{"formula": "RbCH4", "sg": "Pnma", "xc": "r²SCAN+rVV10", "absorption of a small sphere in water (400 to 700 nm) [μm²/μm³]": 12, "absorption of a small sphere in water (700 to 1350 nm) [μm²/μm³]": 55}
{"formula": "BiAlSCl4", "sg": "I-4, tetragonal", "xc": "r²SCAN with spin–orbit coupling", "r2SCAN gap with the coupling [eV]": 2.12}
{"formula": "Ba2In4GaSn3", "sg": "P-4m2, tetragonal", "xc": "r2SCAN", "energy of formation [eV/atom]": -0.44}
{"formula": "Mg2FeWO6", "sg": "P1", "xc": "r²SCAN+U", "volume [Å³/atom]": 10.7}
{"formula": "C8H10KNO6S", "sg": "P-1", "xc": "r²SCAN+rVV10", "bulk over shear modulus": 2.54, "longitudinal sound speed [km/s]": 4.04, "transverse sound speed [km/s]": 2.06, "mean sound speed [km/s]": 2.30, "Debye temperature [K]": 318, "minimum lattice thermal conductivity [W/(m K)]": 0.98}
{"formula": "Sr2LaZn3", "sg": "Cmmm", "xc": "r2SCAN", "reflectance (450 nm) [%]": 58, "reflectance (550 nm) [%]": 64, "reflectance (633 nm) [%]": 60, "reflectance (650 nm) [%]": 60}
{"formula": "MnPd2Au3", "sg": "Fddd, orthorhombic", "xc": "r2SCAN", "field gradient Vzz (Mn) [×10²¹ V/m²]": 0.64, "field gradient's asymmetry (Mn)": 0.47, "quadrupole coupling size (Mn) [MHz]": 5.07, "highest NQR line (Mn) [MHz]": 1.46, "field gradient Vzz (Pd) [×10²¹ V/m²]": -2.48, "field gradient's asymmetry (Pd)": 0.26}
{"formula": "rhombohedral PrNiO3", "xc": "r²SCAN+U", "shear modulus [GPa]": 86.1, "Young's modulus [GPa]": 223, "Poisson ratio": 0.29, "density [g/cm³]": 7.34, "hydrostatic bulk modulus [GPa]": 180, "universal anisotropy index": 0.10}
{"formula": "Au3Sb", "sg": "Cmcm, orthorhombic", "xc": "r2SCAN", "reflectance (450 nm) [%]": 61, "reflectance (550 nm) [%]": 63, "reflectance (633 nm) [%]": 68, "reflectance (650 nm) [%]": 70}
{"formula": "C4H10TeS2Br4", "sg": "P1, triclinic", "xc": "r²SCAN+rVV10", "mean Bader charge (C) [e]": -0.14, "mean Bader charge (H) [e]": 0.09, "mean Bader charge (Te) [e]": 1.36, "mean Bader charge (S) [e]": 0.05, "mean Bader charge (Br) [e]": -0.46}
{"formula": "CaZr4N6", "sg": "Cmcm, orthorhombic", "xc": "r2SCAN", "calculated band gap [eV]": 1.02}
{"formula": "CoPt", "sg": "I41/amd, tetragonal", "xc": "r2SCAN", "states at the Fermi level [per eV per atom]": 0.70}